gas-phase reaction ZnH(SH) → Zn + H2S; ωB97M-V//PBE0-D3(BJ) in PySCF (remark: not checked against measurements); ΔH_298K for the reaction: 73.9 kJ/mol
gas-phase reaction HfCl4 + SiH3OSiOSiH3 → Hf(SiCl(OSiH3)2)Cl3, second reactant: a molecular model of a twofold Si, which is a silylene; surface modeled: silica; CCSD(T)//ωB97X-D3(BJ) (remark: not checked against measurements); 298 K reaction enthalpy: -36.9 kJ/mol
gas-phase abstraction pathway from Zn(C2H5)2 + Cl to Zn(C2H4)(C2H5) + HCl; CCSD(T)//ωB97X-D3(BJ); 298 K reaction enthalpy: -37.9 kJ/mol
the gas-phase reaction CH3CH2CH2CH2CH3 → CH3CH2CH2 + C2H5; CCSD(T)//PBE0-D3(BJ); ΔH_298K of reaction: 367.4 kJ/mol
the gas-phase reaction RuCp2 + Si(CH3)(OSiH3)3 → Ru(CH3)Cp + Si(OSiH3)3(cyclo[CHCHCHCHCH]), second reactant: a molecular model of a methyl; surface modeled: a low-k organosilicate; r2SCAN-D4//ωB97X-D3(BJ) (remark: not checked against measurements); 298 K reaction enthalpy: 356.5 kJ/mol
gas-phase reaction CH3CHCHCCH → CH2CCHCCH + H2; r2SCAN+rVV10//PBE0-D3(BJ) (remark: not checked against measurements); ΔH_298K of reaction: 182.6 kJ/mol
gas-phase reaction SiMeCl3 + H2O → SiMeCl2(OH) + HCl; ωB97M(2)//PBE0-D3(BJ); ΔH_298K for the reaction: -17.5 kJ/mol
BBr3 + HI → BBr2I + HBr (gas-phase protonolysis); r2SCAN-D4//ωB97X-D3(BJ); 298 K reaction enthalpy: 15.8 kJ/mol
gas-phase reaction BH2(iPr) → BH + C3H8; PBE0-D3(BJ) (remark: not checked against measurements); ΔH_298K for the reaction: 370.5 kJ/mol; molar reaction entropy Δ_rS_m at 298 K and 1 bar: 132 J/(mol K)
gas-phase ligand exchange InCp + AlCl3 → InCl + AlCpCl2; CCSD(T)//ωB97X-D3(BJ) (remark: not checked against measurements); 298 K reaction enthalpy: 46.7 kJ/mol
gas-phase oxidative addition Ru(acac)2(CO) + HCl → RuH(acac)2Cl(CO), acac: acetylacetonate; PBE0-D3(BJ)//ωB97X-D3(BJ) (remark: the same calculation in ωB97M-V missed its lab check on transition metals' reaction enthalpies; a species has a lower, rearranged form); 298 K reaction enthalpy: 30.9 kJ/mol
the gas-phase reaction SiMe3(OiPr) → SiHMe3 + Me2CO; r2SCAN-D4//PBE0-D3(BJ) (remark: not checked against measurements); ΔH_298K for the reaction: 152.2 kJ/mol
gas-phase reaction TaCl4(NEtMe) → TaCl4(NHMe) + C2H4; ωB97M-V//PBE0-D3(BJ) (remark: not checked against measurements); ΔH_298K for the reaction: 84.1 kJ/mol; ΔG_rxn at 298 K and 1 bar: 34 kJ/mol; ΔG_rxn at 500 K and 1 bar: -1 kJ/mol; ΔG_rxn at 700 K and 1 bar: -35 kJ/mol
SiHCl3 + H2O2 → SiCl3OOH + H2 (gas-phase protonolysis); r2SCAN-D4//ωB97X-D3(BJ); 298 K reaction enthalpy: -89.6 kJ/mol
vapor-phase conversion of ZrCl4 and SiCl3 into ZrCl3 and SiCl4 by an abstraction mechanism; PW6B95-D3(BJ)//ωB97X-D3(BJ) (remark: the same calculation in ωB97M-V missed its lab check on transition metals' reaction enthalpies); 298 K reaction enthalpy: 25.9 kJ/mol
metathesis reaction Al(CH3)2Cl + AlH3 → AlH(CH3)2 + AlH2Cl in the gas phase; r2SCAN-D4//ωB97X-D3(BJ) (remark: not checked against measurements); 298 K reaction enthalpy: 9.0 kJ/mol